With LDA, we obtain for CdTiSeO6 [P312] a calculated energy band gap of 1.10 eV.

Calculations on Cu2In4SbPSe4 [No. 21] (at the lattice parameters of Cu2In4SbPTe4) with PBEsol yield a calculated energy band gap of 0.00 eV.

Calculations on RbZnSb [No. 187] with QSGW yield a calculated energy band gap of 1.52 eV.

Calculations on LaTeO3F [No. 2] with DD-RSH-CAM+SOC yield a calculated energy band gap of 6.77 eV.